First-principles data

Sc2AlO (P63/mmc) | r2SCAN meta-GGA | first-step mass gain due to Mg uptake: 228.6 %
trigonal MgCl2(0001)/cubic Ge(111) | r²SCAN+rVV10 with HSE06 band edges | valence band discontinuity ΔE_v (positive if higher in the film): -4.34 eV | conduction band discontinuity ΔE_c (positive if higher in the film): 1.99 eV
Mo(110) in contact with α-cristobalite-type SiO2(001) | r²SCAN+rVV10 with HSE06 band edges | barrier height Φ_Bn: 2.94 eV; vs experiment: Mo on SiO2 (amorphous): Schottky barrier for electrons = 3.4 eV (film, 300 K, photoelectric threshold, metal into oxide, internal photoemission)
Fm-3m LiI(100) on P-3m1 CaMg2As2(10-11) | r²SCAN+rVV10 with HSE06 band edges | valence band discontinuity ΔE_v (positive if higher in the film): -2.31 eV | conduction band discontinuity ΔE_c (positive if higher in the film): 0.807 eV
tetragonal Ba2PbO4(001) deposited on tetragonal Ba2ZrO4(001) | r²SCAN+rVV10 | interfacial work of separation: 1.50 J m⁻² | d_min (film–substrate): 2.57 angstrom | interface dipole potential: 0.0686 eV
Zr6Ni20P13 (P-6) | r2SCAN meta-GGA | density: 7.31 g/cm^3 | formation energy with respect to competing phases: -36 meV/atom | crystal binding energy relative to isolated atoms: 5.33 eV/atom | DOS(E_F): 0.46 per eV per atom
In0.125Ga0.875As0.8125P0.1875/In0.4375Ga0.5625P on GaAs(001) | HSE06 + SOC | conduction band discontinuity ΔE_c (positive if higher in the second layer): 0.232 eV | valence band discontinuity ΔE_v (positive if higher in the first layer): 0.421 eV | computed band gap E_g of the first layer: 1.30 eV | computed band gap E_g of the second layer: 1.95 eV
Zr3P (zirconium phosphide) (Pnma), (011) slab | DFT (PBEsol) | electron work function: 3.4 eV
Ca4Au2O9 (calcium gold oxide) (P-3c1), partner: Ag(111) | r²SCAN+rVV10 | adhesion energy per unit area on Ag(111) calculated with r2SCAN+rVV10: 1.34 J m⁻²
bilayer with WTe2 on top of MoTe2 | HSE06 with r²SCAN's spin-orbit shift | computed band gap E_g of the bottom layer: 1.37 eV | computed band gap E_g of the top layer: 1.14 eV
Fm-3m SrF2(110) on Pm-3m CsPbCl3(100), fit 2 | r²SCAN+rVV10 | interfacial work of separation: 0.502 J m⁻² | d_min (film–substrate): 2.59 angstrom | interface dipole potential: -0.928 eV
Hf6AgAu intermetallic (P4/mmm) | r2SCAN meta-GGA | net spin moment: 0.0 μB/atom
interface of InAs1−xPx (x = 0.6875) with InxAl1−xAs (x = 0.375), coherently strained to (001)-oriented InP | HSE06 + SOC | conduction band discontinuity ΔE_c (positive if higher in the second layer): 0.553 eV | valence band discontinuity ΔE_v (positive if higher in the first layer): 0.0379 eV | computed band gap E_g of the first layer: 1.02 eV | computed band gap E_g of the second layer: 1.61 eV
hexagonal BN(0001) deposited on orthorhombic SnS(100) | r²SCAN+rVV10 | interfacial work of separation: 0.319 J m⁻² | d_min (film–substrate): 3.50 angstrom | interface dipole potential: -0.286 eV
single-layer SnSe2/TiS2 | r²SCAN+rVV10 | unrelaxed W_sep: 0.245 J m⁻² | interlayer distance: 3.31 angstrom | work function Φ of the contact: 6.00 eV | change in vacuum level upon adsorption of the 2D material: -0.209 eV
cubic GaP(110)/α-CdP2(100) | r²SCAN+rVV10 with HSE06 band edges | valence band discontinuity ΔE_v (positive if higher in the film): 0.141 eV | conduction band discontinuity ΔE_c (positive if higher in the film): 0.236 eV
tetragonal TaO2(100) deposited on hexagonal WS2(0001) | r²SCAN+rVV10 (remark: this method failed a lab check: work of separation) | interfacial work of separation: 0.282 J m⁻²
interface of SrTiO3 with LaAlxSc1−xO3 (x = 0.25), coherently strained to (001)-oriented LaAl0.25Sc0.75O3 | a dielectric-dependent hybrid + SOC (remark: this method failed a lab check: barrier for electrons) | conduction band discontinuity ΔE_c (positive if higher in the second layer): 2.63 eV
bcc W(100) deposited on hexagonal GaN(10-10) | r²SCAN+rVV10 (remark: this method failed a lab check: work of separation) | interfacial work of separation: 3.44 J m⁻²
rock-salt CdO(100) deposited on rhombohedral RbLaO2(10-14) | r²SCAN+rVV10 | interfacial work of separation: 0.798 J m⁻² | d_min (film–substrate): 2.23 angstrom | interface dipole potential: 1.20 eV
Pnma SrZrO3(010) on Pm-3m CsPbCl3(100) | r²SCAN+rVV10 with HSE06 band edges | valence band discontinuity ΔE_v (positive if higher in the film): -2.60 eV | conduction band discontinuity ΔE_c (positive if higher in the film): 1.15 eV
Mg3Zn2In5N5S5 (Pmc21) | HSE06 hybrid DFT | computed electronic band gap: 1.5 eV
single-layer HfS2/TiS2 | r²SCAN+rVV10 | unrelaxed W_sep: 0.245 J m⁻² | interlayer distance: 3.27 angstrom | work function Φ of the contact: 5.90 eV | change in vacuum level upon adsorption of the 2D material: -0.0738 eV
Ti5Ge3/BeTe(001) Schottky junction | r2SCAN meta-GGA | interfacial energy γ: 0.875 J m⁻²